Calculated properties

compound; space group; system; method; remark; result
Mg3Cu2In; P4/mmm, #123; +0.75% biaxial strain in the (001) plane; HSE06; -; density of states within about 0.2 eV of the Fermi level 0.278 states/eV per atom
Rb2WOCl5; I4mm, #107; -0.75% uniaxial strain along [001]; HSE06; -; density of states within about 0.2 eV of the Fermi level 0.436 states/eV per atom
TaCu2Al; Fm-3m, #225; -; r²SCAN; doubtful; density of states within about 0.2 eV of the Fermi level 0.479 states/eV per atom
MgIrGa; I4mm, #107; -; rMGGAC; -; "density of states within about 0.2 eV of the Fermi level 0.304 states/eV per atom; mean Fermi velocity 3.038 10⁵ m/s"
Pd3TeS3Se2; Cm, #8; on the lattice of Pt3TeS3Se2; r2SCAN-L; -; density of states within about 0.2 eV of the Fermi level 0.381 states/eV per atom
CaLaPdZn2; Imm2, #44; -; AM05; -; density of states within about 0.2 eV of the Fermi level 0.688 states/eV per atom
Gd2Ru3Pt; R-3m, #166; -; PBEsol+U+SOC; -; "density of states within about 0.2 eV of the Fermi level 0.758 states/eV per atom; largest spin moment on one atom 6.893 μB; largest orbital moment on one atom, in size 0.019 μB"
TiCu2Al; Fm-3m; +3% uniaxial strain along [110], other dimensions held; HSE06; -; "density of states within about 0.2 eV of the Fermi level 0.349 states/eV per atom; mean Fermi velocity 6.249 10⁵ m/s; energy relative to the unstrained cell 8.969 meV/atom; uniaxial stress, positive in tension 6.828 GPa"
FePb2; P42/mnm; -; HLE17; not the ground state; "density of states within about 0.2 eV of the Fermi level 0.512 states/eV per atom; spin polarisation near the Fermi level -26.26 %; largest spin moment on one atom 2.743 μB"
Mg2Mn2Ti; I4/mmm; -; optB88-vdW; doubtful; "density of states within about 0.2 eV of the Fermi level 0.864 states/eV per atom; spin polarisation near the Fermi level -36.48 %; largest spin moment on one atom 2.844 μB"
BaCdAg2Zn; F222; -; r²SCAN; -; density of states within about 0.2 eV of the Fermi level 0.481 states/eV per atom
Ta6CuSn; Pm-3, #200; -; HSE06; doubtful: the average over energy may be far from the value at the Fermi level itself, and can even change the other way; density of states within about 0.2 eV of the Fermi level 0.979 states/eV per atom
LaIrPt; P-6m2, #187; on the lattice of LaIrNi; PBEsol; -; "density of states within about 0.2 eV of the Fermi level 0.368 states/eV per atom; mean Fermi velocity 2.696 10⁵ m/s; Drude plasma energy (mean over directions) 2.151 eV; Drude plasma energy (in the basal plane) 2.134 eV; Drude plasma energy (along c) 2.185 eV; resistivity times mean free path, ρλ (mean over directions) 40.03 10⁻¹⁶ Ω m²"
Cu3Au-type HfIr3; -; +2.25% shear strain between [001] and [110]; AM05; -; "density of states within about 0.2 eV of the Fermi level 0.681 states/eV per atom; mean Fermi velocity 5.094 10⁵ m/s; energy relative to the unstrained cell 5.565 meV/atom; shear stress 5.285 GPa"
SrCuO2; Cmcm, #63; at 5 GPa; PBEsol; -; density of states within about 0.2 eV of the Fermi level 0.167 states/eV per atom
CoTeI; Pmmn; -; rVV10; -; "density of states within about 0.2 eV of the Fermi level 0.530 states/eV per atom; shear modulus (Hill average) 20.99 GPa; Young's modulus (Hill average) 51.90 GPa; Poisson's ratio (Hill average) 0.236"
BaRuPb2O6; R-3, #148; on the lattice of CaRuPb2O6; r²SCAN; -; "density of states within about 0.2 eV of the Fermi level 0.222 states/eV per atom; spin polarisation near the Fermi level 78.03 %; largest spin moment on one atom 1.274 μB"
Ru2Si3; P-3m1, #164; -; revTPSS; -; density of states within about 0.2 eV of the Fermi level 0.519 states/eV per atom
In2Sn; P6_3/mmc, #194; -; LDA (VWN); -; density of states within about 0.2 eV of the Fermi level 0.474 states/eV per atom
LaSc2Ni; P4/mmm; -; BEEF-vdW; -; "density of states within about 0.2 eV of the Fermi level 1.224 states/eV per atom; mean Fermi velocity 2.888 10⁵ m/s"
ZrV2CN2; Imm2, #44; -; SOGGA; -; density of states within about 0.2 eV of the Fermi level 0.574 states/eV per atom
Zr2InC MAX phase; P6_3/mmc, #194; -; mBEEF; -; density of states within about 0.2 eV of the Fermi level 0.263 states/eV per atom
WNb; Fd-3m, #227; -; rev-vdW-DF2; -; "density of states within about 0.2 eV of the Fermi level 0.666 states/eV per atom; mean Fermi velocity 7.133 10⁵ m/s"
ordered Hf0.25Zr0.75B; Cm, #8; -; r²SCAN; -; density of states within about 0.2 eV of the Fermi level 0.629 states/eV per atom